Calculated properties

According to EAM (force field), Co3Fe [Pmmn] has an average volume per atom of 11 Å³/atom. According to MACE-MPA-0 (machine-learned potential), Y2Zr2Se7 [C2/m] has an average volume per atom of 33 Å³/atom. At the r²SCAN+D3(BJ) level, Kr [Im-3m] (at a pressure of 3 GPa) shows an average volume per atom of 34 Å³/atom. At the r²SCAN level, Rh2Pt5 [C2/m] shows an average volume per atom of 15 Å³/atom.